{"formula": "CoCrS₂Br₂", "case": "V_Co⁰ in a sheet, 36-atom supercell", "xc": "PBE", "N(E) within ~0.4 eV of E_F [states/eV per atom]": 0.432, "spin polarisation in the vicinity of the Fermi level [%]": 37.18, "highest spin magnetic moment among all atomic sites [Bohr magnetons]": 2.976}
{"formula": "Ag", "xc": "PBE", "N(E) within ~0.4 eV of E_F [states/eV per atom]": 0.268}
{"formula": "rock-salt ZrC", "sg": "Fm-3m", "case": "neutral Zr vacancy, 32-atom cell", "xc": "optB86b-vdW", "N(E) within ~0.4 eV of E_F [states/eV per atom]": 0.270}
{"formula": "Ta2N", "sg": "P-3m1", "xc": "PBEsol", "N(E) within ~0.4 eV of E_F [states/eV per atom]": 0.398}
{"formula": "B2 AlNi", "sg": "Pm-3m", "xc": "r2SCAN", "N(E) within ~0.4 eV of E_F [states/eV per atom]": 0.434}
{"formula": "TaMoSe₄", "sg": "Pmmn, No. 59", "xc": "LDA", "remark": "doubtful", "N(E) within ~0.4 eV of E_F [states/eV per atom]": 0.483}
{"formula": "Ta", "sg": "Im3̄m, No. 229", "case": "Fe_Ta, 1 in every 32 substituted", "xc": "PBE", "N(E) within ~0.4 eV of E_F [states/eV per atom]": 1.207}
{"formula": "ordered IrIn₁.₂₅Ga₀.₇₅", "sg": "P4̄3m, No. 215", "xc": "r2SCAN", "N(E) within ~0.4 eV of E_F [states/eV per atom]": 0.422}
{"formula": "G-phase Ta₆Ni₁₆Si₇", "xc": "r2SCAN", "N(E) within ~0.4 eV of E_F [states/eV per atom]": 0.574}
{"formula": "Nb₂CN", "sg": "P3̄m1, No. 164", "case": "C_N⁰, 36-atom supercell", "xc": "PBEsol", "N(E) within ~0.4 eV of E_F [states/eV per atom]": 0.411}
{"formula": "Pt2SSe3", "sg": "P2/m", "xc": "PBE+D3(BJ)", "N(E) within ~0.4 eV of E_F [states/eV per atom]": 0.224}
{"formula": "B2 AlRh", "sg": "Pm-3m", "xc": "r2SCAN", "N(E) within ~0.4 eV of E_F [states/eV per atom]": 0.264}
{"formula": "TaWSi₄", "sg": "C2/m, No. 12", "xc": "PBEsol", "N(E) within ~0.4 eV of E_F [states/eV per atom]": 0.240}
{"formula": "SnSi₃C₂Ge₂", "sg": "R3m, No. 160", "case": "Ga_Sn, 1 in every 4 substituted", "xc": "rSCAN", "N(E) within ~0.4 eV of E_F [states/eV per atom]": 0.110}
{"formula": "Mn2NF", "sg": "R-3m", "xc": "r²SCAN+rVV10", "remark": "not the ground state", "N(E) within ~0.4 eV of E_F [states/eV per atom]": 0.358, "spin polarisation in the vicinity of the Fermi level [%]": -2.87, "highest spin magnetic moment among all atomic sites [Bohr magnetons]": 3.969}
{"formula": "PtNi₆", "sg": "R3̄m, No. 166", "case": "Pd_Ni (site 3 of 3), x_Pd = 4.17%", "xc": "PBEsol", "N(E) within ~0.4 eV of E_F [states/eV per atom]": 1.483, "spin polarisation in the vicinity of the Fermi level [%]": -65.74}
{"formula": "ordered Ba₀.₅Ca₀.₅Al₄", "sg": "Cmmm, No. 65", "xc": "PBE", "N(E) within ~0.4 eV of E_F [states/eV per atom]": 0.296}
{"formula": "AuSn2In2", "sg": "C2", "case": "Ag substituting for Au (site 1 of 2), 1 in 6", "xc": "PBEsol", "N(E) within ~0.4 eV of E_F [states/eV per atom]": 0.412}
{"formula": "CSi5", "sg": "P-6m2", "xc": "GFN1-xTB (tight binding)", "N(E) within ~0.4 eV of E_F [states/eV per atom]": 0.136}
{"formula": "RuSi", "sg": "P6̄m2, No. 187", "xc": "PBE", "N(E) within ~0.4 eV of E_F [states/eV per atom]": 0.562}
{"formula": "NiSi2", "sg": "Fm-3m", "case": "neutral Si vacancy, 24-atom cell", "xc": "optB88-vdW", "N(E) within ~0.4 eV of E_F [states/eV per atom]": 0.273}
{"formula": "YCo₂Ge₂", "sg": "I4/mmm, No. 139", "xc": "PBEsol", "N(E) within ~0.4 eV of E_F [states/eV per atom]": 0.715}
{"formula": "ordered Ta₀.₈₇₅Nb₀.₁₂₅C", "sg": "C2/m, No. 12", "xc": "r2SCAN", "N(E) within ~0.4 eV of E_F [states/eV per atom]": 0.306}
{"formula": "IrO2", "sg": "P42/mnm", "xc": "PBE", "N(E) within ~0.4 eV of E_F [states/eV per atom]": 0.469}